DFT results

Calculations on the (100) Ba3AlAs3 surface (#64) with r2SCAN+rVV10 yield a surface energy of 0.5 J/m².
Calculations on the (112) scheelite-type scandium vanadate surface with r2SCAN meta-GGA yield a surface energy of 0.9 J/m².